[DFT-LDA] BiSb3Te6, V_Sb^0 (site 2 of 3) in a sheet, 20-atom cell: thickness d from the bottommost to the topmost atom = 7.356 Å, average nearest-neighbor outward relaxation at the defect site = -0.178 Å, greatest distance moved by any host atom = 0.361 Å
[PBE+D3(BJ)] Ge5SiP6 [Cm], nanosheet, 1 layer: electron affinity χ = 4.0 eV
[MACE-MPA-0 (machine-learned potential)] SnO2 (stannic oxide) [P63/mmc]: heat of formation = -1.4 eV/atom [lab value: SnO2 (tetragonal, P42/mnm): formation enthalpy = -577.6 kJ/mol, or -1.995 eV/atom (298.15 K)]
[DFT (PBEsol)] Ge3Si7 [R3m], Si_Ge^0 (site 3 of 3), 30-atom cell, Si-rich (remark: doubtful: it includes the strain energy of another functional's geometry): defect formation energy = 0.0 eV
[HSE06@PBE] AlInSb2 [R3m], (11-20) surface plane, 4.5 Å film: electron affinity χ = 3.5 eV
[DFT (PBEsol)] Sn3GeO8 [P2]: computed energy band gap = 1.2 eV
[DFT (PBEsol)] YSb (yttrium antimonide), slab cut parallel to the (001) plane, about 12 Å thick, with La for the outermost Y: average DOS within approximately ±0.2 eV of the Fermi level = 0.163 states/eV per atom
[MACE-MPA-0+D3(BJ) (machine-learned potential)] rocksalt silver(I) chloride [Fm-3m], (001) surface plane, 5.4 Å film: E_surf = 0.3 J m⁻²
[PET-MAD-S 1.6 (machine-learned potential)] PbSnSe2 [P4/mmm]: average volume per atom = 29 Å^3/atom
[DFT-LDA] PdSr2O3 [Immm], F_O (next to 1 Pd), 1 in 15 (remark: doubtful: it includes the strain energy of another functional's geometry): substitution energy E_sub = -1.1 eV
[r2SCAN meta-GGA] Ta5ZrC6 [P-3m1], V_Ta^0 (site 1 of 3), 48-atom cell: average DOS within approximately ±0.4 eV of the Fermi level = 0.248 states/eV per atom
[HSE06@PBE] Ge2BiSb3Te8 [Pm], nanosheet, 1 layer (remark: doubtful): electron affinity χ = 4.6 eV
[DFT (PBE)] MoP (molybdenum phosphide) [Amm2], P_i^0, under +2% of biaxial strain in the (10-10) plane, 32-atom cell, P-rich: defect formation energy = 4.3 eV
[DFT-LDA] SnPbTe2 [R-3m], (11-20) surface plane, 8.9 Å film: average nearest-neighbor distance = 2.962 Å, vertical distance between the film's topmost and bottommost nuclei = 6.862 Å, separation of the closest pair of atoms = 2.936 Å
[r2SCAN+rVV10] CuAu-ordered GaInSb2: formation energy referenced to the F-43m phases of InSb and GaSb = 18.30 meV/atom
[DFT (PBEsol)] ZrHf3 [Pmm2]: compression modulus = 110 GPa